At the r2SCAN + spin-orbit coupling level, pyrite-type lead dioxide (remark: The undoped crystal's own electrons and holes change the coefficient by 10 μV/K or more up to 10²¹ per cm³ at 300 K, up to 10²¹ at 600 K and up to 10²¹ at 900 K, and the second set's often at heavier doping and lower temperature too. Those values, of which some even have their sign reversed, hang on the overlap, and on giving electrons and holes the same relaxation time. r2SCAN can close a real gap. HSE06 gives these bands no gap) shows a number density of carriers of each sign without doping at 300 K of 5.4e+19 cm⁻³, a number density of carriers of each sign without doping at 600 K of 1.2e+20 cm⁻³ and a number density of carriers of each sign without doping at 900 K of 1.9e+20 cm⁻³.